Task: estimate the r²SCAN+SOC result for CuAuS<sub>4</sub> (P2<sub>1</sub>/m).
Answer: valence spin splitting 0.00 meV, valence spin splitting coefficient α 0.00 eV Å, conduction spin splitting 0.00 meV and conduction spin splitting coefficient α 0.00 eV Å

Q: What does DFT (r2SCAN) give for Ca<sub>2</sub>Pd<sub>8</sub>As (Amm2)?
A: The field gradient Vzz (Ca) is 1.18 ×10²¹ V/m², the field gradient's asymmetry (Ca) is 0.72, the quadrupole coupling size (Ca) is 1.16 MHz, the highest NQR line (Ca) is 0.235 MHz, the field gradient Vzz (As) is -7.19 ×10²¹ V/m² and the field gradient's asymmetry (As) is 0.66.

Task: estimate the DFT (r2SCAN) result for Mg<sub>8</sub>Ir<sub>2</sub>Pd (Immm).
Answer: mean Bader basin volume (Mg) 6.7 Å³, mean Bader basin volume (Ir) 48.6 Å³ and mean Bader basin volume (Pd) 45.3 Å³

Q: What does DFT (r2SCAN) give for Pd<sub>6</sub>AuIn<sub>5</sub> (Immm)?
A: The interband ε2 (0.5 eV) is 40, the interband ε2 (0.75 eV) is 11, the interband ε2 (1 eV) is 4.9, the interband ε2 (1.25 eV) is 2.8, the interband ε2 (1.5 eV) is 1.8 and the interband ε2 (2 eV) is 3.7.